At the r2SCAN molecular dynamics level, the recoil ejection of HfF from the surface of (001)-oriented fluorinated monoclinic HfO<sub>2</sub> with 7.6 bridging F per nm², then modified by 5.7 exchanges per nm² of O for 2 F (HfF given 7.658 eV along the outward surface normal as one unit, bound by 2 Hf-O and 5 Hf-F bonds, Hf 1.61 Å beneath the top atom, 1.06 nm² cell, T = 0 K, one MD run, leaving fragment counted as the kicked atoms and any ligands that stayed on them, without those that detached) (remark: may be off, as the trajectory didn't conserve energy well) shows a kinetic energy of the departing fragment along the normal (at 20.04 fs) of 6.46 eV, a kinetic energy of the departing fragment along the normal (at 41.04 fs) of 4.83 eV, a kinetic energy of the departing fragment along the normal (at 65.04 fs) of 3.48 eV, a kinetic energy of the departing fragment along the normal (at 98.04 fs) of 2.04 eV, a kinetic energy of the departing fragment along the normal (at 137.04 fs) of 1.11 eV and a kinetic energy of the departing fragment along the normal (at 188.04 fs) of 0.87 eV. At the HSE06 at r2SCAN's lattice level, Ga on Si's site next to S on O's site in alpha-quartz SiO2 in P3221 (charge +2, C1 symmetry) shows a bond length S-O (at the defect) of 1.583 Å.